Computed values

| formula | case | method | remark | result |
|---|---|---|---|---|
| isolated Rb⁰–Pd⁰ atom pair | lowest potential curve found, separated-atom asymptote set to zero | scalar-relativistic Hartree-Fock | not checked against measurements | interaction energy (1.3 Å apart) 50.12 eV; interaction energy (1.4 Å apart) 32.52 eV; interaction energy (1.5 Å apart) 21.12 eV; interaction energy (1.6 Å apart) 13.69 eV; interaction energy (1.8 Å apart) 5.798 eV; interaction energy (2 Å apart) 2.542 eV |
| gas-phase dissociative electron attachment e⁻ + CoCp(CO)(N2) → Co(CO)(N2)⁻ + Cp | - | ωB97M-V//ωB97X-D3(BJ) | not checked against measurements; the double hybrid and the other functionals disagree; a ground state's spin is unsure; spin-contaminated | thermochemical threshold energy at 0 K 2.46 eV |